| formula | space group | method | remark | energy of mixing from BaAgO2 and BaAgS2 in the P4/mmm structure [meV/atom] |
|---|---|---|---|---|
| Ba2Ag2SO3 | Fmmm | HSEsol | doubtful: the cell and its end members may not have kept one structure | 140.2 |